First-principles data

TlY2CuS4 in Cmcm, wavelength: 225
functional: HSE06 with independent particles
absorption coefficient at 225 nm on HSE06's bands: 90.80 per μm
electronic permittivity by independent particles on HSE06's bands: 6.28